Computed values

| crystal | space group | case | theory | remark | result |
|---|---|---|---|---|---|
| intermetallic AuAgInSn | #10 | 2 + 2 superlattice | PBEsol | - | theoretical density 10.10 g/cm³; average nearest-neighbour interatomic distance 2.807 Å; cell length a 7.253 Å; lattice constant b 4.367 Å; c-axis lattice parameter 11.18 Å; ∠(a, c) of the conventional cell 90.22 ° |
| Ti4CN | #119 | - | PBE | doubtful: it includes the strain energy of another functional's geometry | formation enthalpy -1.00 eV/atom |
| platinum antimonide Pt3Sb | #139 | - | PBE | - | volume per atom 17.2 Å3/atom |
| scandium gallium sulfide ScGaS3 | - | sheet, two layers, turned 180°, S over a deeper S | PET-OMat-S+D3(BJ) (machine-learned potential) | - | bilayer binding energy 0.453 J m-2 |
| rhodochrosite (MnCO3) | #167 | - | WC | not the ground state | magnetization M 1.00 Bohr magnetons per atom |
| manganese nickel arsenide MnNiAs | #25 | - | MS2 | - | density of states within about 0.4 eV of the Fermi energy 0.536 states/eV per atom; degree of spin polarisation around E_F -16.33 %; maximum local spin moment 3.284 μ_B |
| indium aluminum gallium oxide In2AlGaO6 | #146 | 1 + 1 superlattice | PBE | - | average electron effective mass 0.22 m_0 |
| AlIn3As2P2 | #25 | 2 + 2 superlattice | PBE | - | mean interatomic distance between arsenic and its 4 nearest neighbouring atoms 2.610 Å |